Computed values

4H-silicon carbide, interstitial Co, 4H, q = +1, S = 2/2, phonon–free-carrier scattering neglected, isotropic average
functional: r²SCAN + T-matrix and Boltzmann transport
remark: this method missed its lab check on dopants that give free carriers; the defect's scattering is probably a little low; leaves out scattering by the defect's spin or reorientation; rough, as it's largely extrapolated to long waves
lattice thermal conductivity at 300 K for a defect concentration of 1 × 10²¹ cm⁻³: 77.6 W/m-K